Calculated properties

Al(acac) adsorbed on Al/Ir-terminated IrAl(110), acac: acetylacetonate | rev-vdW-DF2 | minimum adsorbate–surface Al–Ir distance 2.45 Å | minimum Al-Al bond length between adsorbate and surface 2.91 Å | longest carbon-carbon bond length in the adsorbate 1.49 Å | internal Al-O bond length of the adsorbate 1.83 Å | internal C-O bond length of the adsorbate 1.30 Å
Al(NMe2)3 adsorbed on bare Ir(111), coverage 0.98 per nm², intact | r²SCAN+rVV10 | shortest Al-Ir bond length between adsorbate and surface 2.50 Å | shortest N-Ir bond length between adsorbate and surface 2.17 Å | maximum adsorption-induced Al–N bond length change 0.156 Å | maximum adsorption-induced C–N bond length change 0.027 Å